Simulation summary

| Formula | Symmetry | Method | Result |
|---|---|---|---|
| 2H-cuprous aluminate | #194 | HSE06 hybrid DFT | net magnetization 0.00 μ_B/atom |
| tetragonal YCr2Si2C | #123 | r2SCAN meta-GGA | formation energy per atom -0.45 eV atom⁻¹ |